Computed values

When F atom adsorbed on Ir(111) at a CO precoverage of 3.9 nm⁻² (surface cell area 1.03 nm²) is calculated with optB88-vdW//rev-vdW-DF2 (remark: the same calculation in rev-vdW-DF2 missed its lab check on clean surfaces), the adsorption energy (negative if bound) is -3.62 eV and the change in adsorption energy from the clean surface (positive if weaker) is -0.01 eV.

When the gas-phase reaction NH3 + cyclo[OSiH2OSiH2] → NH2SiH2OSiH2OH (second reactant: a molecular model of a siloxane ring of two Si; surface modeled: silica) is calculated with PBE0-D3(BJ)//ωB97X-D3(BJ) (remark: not checked against measurements), the activation enthalpy at 298 K (from separated reactants, singlet path) is 30.0 kJ/mol.

We ran scalar-relativistic ωB97M-V on an isolated pair of neutral Mg and Sb atoms (lowest electronic state found, relative to the separate atoms) (remark: not checked against measurements) and found that its interaction energy (2 Å apart) is 2.311 eV, its interaction energy (2.2 Å apart) is 0.724 eV, its interaction energy (2.4 Å apart) is 0.078 eV and its interaction energy (2.6 Å apart) is -0.212 eV.

We ran r²SCAN + T-matrix and Boltzmann transport on Ga on In's site in bixbyite In2O3 (Ia-3) (S6-symmetric In site, neutral, 1e20 defects/cm³) (remark: this method missed its lab check) and found that its mean phonon-defect scattering rate from the mass change alone (0.5 THz) is 0.0024 ns⁻¹, its mean phonon-defect scattering rate from the mass change alone (1 THz) is 0.037 ns⁻¹, its mean phonon-defect scattering rate from the mass change alone (1.5 THz) is 0.19 ns⁻¹, its mean phonon-defect scattering rate from the mass change alone (2 THz) is 0.67 ns⁻¹, its mean phonon-defect scattering rate from the mass change alone (3 THz) is 7.4 ns⁻¹ and its mean phonon-defect scattering rate from the mass change alone (4 THz) is 16 ns⁻¹.

When (cyclopentadienyl)tris(dimethylamido)hafnium adsorbed on a full inhibitor layer of methanesulfonic acid (bound by MeSO3H + OH* → CH3SO3* + H2O; 4.2 per nm²) on amorphous HfO2 film surface with an areal OH density of 6.7/nm² (1.19 nm² supercell) is calculated with rev-vdW-DF2//r²SCAN+rVV10 (remark: not checked against measurements; one patch of a glass that a learned potential made), the molecular adsorption energy (negative if bound) is -0.68 eV.

When a free-standing (100) film of 6 cation layers cut from monoclinic (P21/c) Hf0.5Zr0.5O2 (Hf and Zr in alternate planes, with 2 HF taken up on each face per 27 Å² cell) is calculated with one-shot HSE06 on r²SCAN+rVV10 orbitals and geometries (remark: not checked against measurements; sensitive to the arrangement of H), the change in ionisation energy from the bare film (from the bulk band edge, mean of both faces) is 0.11 eV.

We ran r²SCAN+rVV10 on barium-doped HfO2 in the polar Pca2_1 phase, Ba on 3.12% of cation sites with compensating V_O on 1.56% of O sites (coherent with the (111) plane of the polar phase at +1% biaxial strain, in its own most stable orientation, one SQS supercell (Hf31BaO63)) and found that its volume per cation site is 33.80 Å³ and its mean in-plane stress (positive if tensile) is 3.4 GPa.

When zinc on the ruthenium sublattice at the γus configuration for (0001) slip by 1/3[1-100] in elemental ruthenium (Ru) (P63/mmc, No. 194) is calculated with PBEsol on r²SCAN geometries (remark: not checked against measurements; the reference site may not be converged), the segregation energy (on the site nearest the fault plane, negative if bound) is -0.596 eV.

When the etch step CH3F(g) → CH3 (on 1 N) + F (on 1 Al) (CH3F breaking its C-F bond) on uncovered AlN (10-10) crystal face (0.93 nm² surface cell) is calculated with r²SCAN+rVV10 (remark: not checked against measurements), the activation barrier (from the adsorbed state) is 0.90 eV, the transition-state energy (relative to the separated reactants) is -0.09 eV and the reverse barrier is 3.71 eV.

We ran LAK on Ir3HfB4 (P63/m, No. 176) (DFT-r2SCAN optimised crystal structure) and found that its mean Fermi velocity is 3.70 ×10⁵ m/s.

When an O atom (bonded to 1 In and 2 Ga; 2.55 Å from the defect) at an O vacancy (charge 0; the missing O was bonded to 2 Ga and 2 Zn; nearest metals Ga at 1.2 Å, Zn at 1.8 Å, Zn at 1.9 Å, Ga at 2.6 Å and Ga at 2.9 Å) in InGaZnO4 (amorphous, low density, 5.53 g/cm³) is calculated with HSE06 on r²SCAN geometries (remark: such values missed their lab check; a learned potential made the glass), the quadrupole coupling C_Q of ¹⁷O is 5.17 MHz.

We ran HSE06 on La,Ga-codoped t-Hf0.5Zr0.5O2 (P42/nmc) with 3.12% La and 3.12% Ga on the cation sublattice and 1.56% of O sites vacant for charge compensation (zero stress, one Hf15Zr15LaGaO63 special quasirandom structure (SQS)) (remark: not checked against measurements; the tetragonal cell is distorted, and is tetragonal only on average) and found that its shortest edge of the pseudocubic cell is 5.085 Å, its middle edge of the pseudocubic cell is 5.099 Å and its longest edge of the pseudocubic cell is 5.208 Å.

We ran ωB97X-D3(BJ) on gaseous TiOF (name: fluorooxotitanium) and found that its Hirshfeld charge on the Ti atom is 0.83 e, its Hirshfeld charge on the O atom is -0.48 e, its Hirshfeld charge on the F atom is -0.35 e, its Hirshfeld spin population on the Ti atom is 1.03, its Hirshfeld spin population on the O atom is -0.04 and its Hirshfeld spin population on the F atom is 0.01.

When the gas-phase dissociation AsH2(NEtMe) → AsH2 + NEtMe is calculated with r²SCAN-D4//ωB97X-D3(BJ) (remark: not checked against measurements), the bond dissociation energy at 0 K is 1.98 eV.

When PtSi(011) (Si termination, axes b < a < c) with a NH adlayer (surface cell area 1.58 nm²) is calculated with rev-vdW-DF2 (remark: the surface itself rearranges; lies above a mixture of thinner and denser layers in rev-vdW-DF2; may be far too high, as forms that rebuild the surface were set aside), the work function (2.5 per nm²) is 4.80 eV and the mean Bader charge per adsorbate (2.5 per nm²) is -1.20 e.

When oxygen vacancy with incorporated fluorine near the interface between amorphous Al2O3 and the amorphous InGaZnO4 beneath it (1.5 angstroms inside the InGaZnO4 (amorphous) from interface 1) is calculated with r2SCAN (remark: one site in one model; a nearby site is lower; a lower state of another sort isn't counted; a lower structure may be missing; includes a wider rearrangement of the stack; not checked against measurements), the binding energy (positive if bound) relative to interstitial F 6.3 Å into the amorphous InGaZnO4 (Fermi level at the CBM of amorphous InGaZnO4) is 1.92 eV.

We ran binary-encounter-Bethe (BEB) theory on Hartree-Fock orbitals with an ωB97M-V threshold on gaseous Y(SiH3)Cl2 (name: dichloro(silyl)yttrium) (remark: not checked against measurements; Hartree-Fock's electronic state may differ from DFT's) and found that its total electron-impact ionization cross section at 10 eV is 0.243 Å², its total electron-impact ionization cross section at 12 eV is 0.747 Å², its total electron-impact ionization cross section at 15 eV is 2.93 Å², its total electron-impact ionization cross section at 20 eV is 6.86 Å², its total electron-impact ionization cross section at 30 eV is 11.5 Å² and its total electron-impact ionization cross section at 50 eV is 14.6 Å².

We ran r²SCAN+rVV10 on polar orthorhombic (Pca21) Hf0.5Zr0.5O2 (clamped to the polar phase's (111) plane at +3% biaxial strain, in its own lowest orientation, one quasi-random Hf16Zr16O64 cell) and found that its effective coordination number of Hf is 6.6, its mean bond length of Hf is 2.143 Å, its effective coordination number of Zr is 6.5, its mean bond length of Zr is 2.153 Å, its effective coordination number of O is 3.3 and its mean bond length of O is 2.149 Å.

When a wurtzite AlN(0001) film sandwiched between two Cr(110) electrodes under short-circuit boundary conditions (sharp-interface monodomain model, 8 cation planes, Cr (bcc, Im-3m) strained to the film's in-plane cell) is calculated with LDA on r²SCAN+rVV10 geometries (remark: not checked against measurements), the out-of-plane electric field in the film (negative if it opposes the polarization) is 4.0 MV/cm.

When an isolated neutral Ar–Ba atom pair (Φ = V/VC, with VC the bare-nucleus Coulomb repulsion, lowest electronic state found) is calculated with scalar-relativistic r²SCAN (remark: not checked against measurements), the screening function (0.25 Å apart) is 0.177, the screening function (0.3 Å apart) is 0.138, the screening function (0.35 Å apart) is 0.109, the screening function (0.4 Å apart) is 0.0876, the screening function (0.45 Å apart) is 0.0718 and the screening function (0.5 Å apart) is 0.0597.

We ran DD-r²SCAN on a Vac_O-P_Si pair in quartz (silicon(IV) oxide) (P3221, No. 154) (total spin moment of 0 μB in the +1 charge state and 1 μB in the 0 charge state, with a metastable structure in the 0 charge state) (remark: such values missed their lab check) and found that its relaxation energy (charge +1, from the geometry of charge 0) is 2.39 eV and its relaxation energy (charge 0, from the geometry of charge +1) is 2.54 eV.

When layered hexagonal Al0.83Sc0.17N doped with 12.5 cat% Gd, held flat (zero stress, one Al34Sc8Gd6N48 special quasirandom structure (SQS)) is calculated with r2SCAN (remark: not checked against measurements), the lattice constant a is 3.458 Å and the lattice constant c is 4.393 Å.

We ran rev-vdW-DF2 on the elementary step CH3NH* → CH3N* + H* on the Si-terminated (210) surface of TiSi (cell with b < c < a) (remark: not checked against measurements) and found that its reaction energy (each species adsorbed separately) is -0.51 eV.

We ran PBEsol ΔSCF on r²SCAN+rVV10 geometries on an O atom (bonded to H and C, and to 2 Mo of the surface) of intact adsorbed MeOH on Mo(110), with half a layer of O in threefold hollows (2×1) (coverage 0.89 per nm²) and found that its core-level O 1s binding energy (from the Fermi level, calibrated to one measured line) is 533.92 eV.